With HSE06, we obtain for AgAlSe2 [P-4m2] (+1.5% biaxial strain in the (001) plane) a (001) out-of-plane strain of -1.729 %.
With PBEsol, we obtain for beryllium zinc telluride (BeZnTe2) [P-4m2, No. 115] (+0.75% biaxial strain in the (001) plane) a (001) out-of-plane strain of -0.725 %.
With PBEsol, we obtain for intermetallic Fe5CoNi2 [I4/mmm, No. 139] (-2% biaxial strain in the (001) plane) a (001) out-of-plane strain of 1.859 %.
Calculations on D022 VPt3 [I4/mmm] (+2.4% biaxial strain in the (001) plane) with PBEsol yield a (001) out-of-plane strain of -2.762 %.
With HSE06, we obtain for BeCd4S5 [I-4] (+2.25% biaxial strain in the (001) plane) a (001) out-of-plane strain of -2.916 %.
Calculations on intermetallic Sc5Co4Pd [P4/mmm, No. 123] (-1% biaxial strain in the (001) plane) with r2SCAN yield a (001) out-of-plane strain of 0.812 %.
With r2SCAN, we obtain for intermetallic TaW4Cr4 [I4/mmm, No. 139] (-2% biaxial strain in the (001) plane) a (001) out-of-plane strain of 1.596 %.
With r²SCAN+rVV10, we obtain for nickel gallium selenide (Ni5GaSe2) [I4/mmm, No. 139] (-1% biaxial strain in the (001) plane) a (001) out-of-plane strain of 1.019 %.
With r2SCAN, we obtain for Ag2CoSiTe4 [I-42m, No. 121] (+2.4% biaxial strain in the (001) plane) a (001) out-of-plane strain of -2.945 %.
With r2SCAN, we obtain for intermetallic Ta2Co2Al [P4/mbm, No. 127] (+3% biaxial strain in the (001) plane) a (001) out-of-plane strain of -3.074 %.
Calculations on KAlSiO4 [I-4, No. 82] (-1% biaxial strain in the (001) plane) with HSE06 yield a (001) out-of-plane strain of 0.849 %.
Calculations on manganese tin germanide (Mn2SnGe) [I4mm, No. 107] (+2% biaxial strain in the (001) plane) with r2SCAN yield a (001) out-of-plane strain of -1.399 %.
Calculations on Sn2Si5C [I-4, No. 82] (+1.2% biaxial strain in the (001) plane) with r2SCAN yield a (001) out-of-plane strain of -1.078 %.
With PBEsol, we obtain for intermetallic CoNi2Pd [P4/mmm, No. 123] (+2% biaxial strain in the (001) plane) a (001) out-of-plane strain of -2.601 %.
With r2SCAN, we obtain for B7NP6 [I-4m2, No. 119] (-1.5% biaxial strain in the (001) plane) a (001) out-of-plane strain of 0.644 %.
With r2SCAN, we obtain for gallium aluminum arsenide (Ga4AlAs5) [I-4, No. 82] (+1% biaxial strain in the (001) plane) a (001) out-of-plane strain of -0.880 %.
With r2SCAN, we obtain for intermetallic TiNi2Ga [P4/mmm, No. 123] (-0.8% biaxial strain in the (001) plane) a (001) out-of-plane strain of 0.927 %.
With r2SCAN, we obtain for intermetallic SrMg6Al2 [P4/mmm, No. 123] (-0.75% biaxial strain in the (001) plane) a (001) out-of-plane strain of 0.728 %.
Calculations on scheelite lutetium orthoniobate (+0.8% biaxial strain in the (001) plane) with HSE06 yield a (001) out-of-plane strain of -0.486 %.
Calculations on intermetallic Co2Pt2Ni3Al7 [P4/mmm, No. 123] (-1% biaxial strain in the (001) plane) with PBEsol yield a (001) out-of-plane strain of 1.639 %.
Calculations on intermetallic IrCuZnGa [I-4m2, No. 119] (+1.2% biaxial strain in the (001) plane) with r2SCAN yield a (001) out-of-plane strain of -1.718 %.
With r2SCAN, we obtain for strontium manganese antimonide (SrMnSb2) [P4/nmm, No. 129] (+1.5% biaxial strain in the (001) plane) a (001) out-of-plane strain of -1.094 %.
With r2SCAN, we obtain for yttrium rhenium platinum silicide (Y2RePt3Si4) [P-4m2, No. 115] (+1.5% biaxial strain in the (001) plane) a (001) out-of-plane strain of -1.488 %.
With r2SCAN, we obtain for La2CuIrAs2O2 [P-4m2] (-4.5% biaxial strain in the (001) plane) a (001) out-of-plane strain of 6.280 %.
Calculations on NaZnSb [P4/nmm] (-1.5% biaxial strain in the (001) plane) with r2SCAN yield a (001) out-of-plane strain of 1.215 %.
Calculations on tetragonal trizinc diphosphide (-3% biaxial strain in the (001) plane) with HSE06 yield a (001) out-of-plane strain of 2.871 %.
Calculations on Pb3MgS4 [P4/mmm] (+1% biaxial strain in the (001) plane) with HSE06 yield a (001) out-of-plane strain of -0.331 %.
Calculations on TlAlPo2 [I4/mcm] (+4.5% biaxial strain in the (001) plane) with HSE06 yield a (001) out-of-plane strain of -2.084 %.
Calculations on NiIn5 [I4/mcm] (-1.5% biaxial strain in the (001) plane) with r2SCAN yield a (001) out-of-plane strain of 1.852 %.
With r2SCAN, we obtain for AgCuPS4 [I-4] (-1.5% biaxial strain in the (001) plane) a (001) out-of-plane strain of 2.279 %.
Calculations on strontium zinc gallium silicide (Sr2Zn3Ga4Si) [P-4m2, No. 115] (+0.8% biaxial strain in the (001) plane) with r2SCAN yield a (001) out-of-plane strain of -0.519 %.
Calculations on zirconium tantalum niobium nitride (Zr2Ta3NbN2) [P4mm, No. 99] (+0.8% biaxial strain in the (001) plane) with r2SCAN yield a (001) out-of-plane strain of -0.699 %.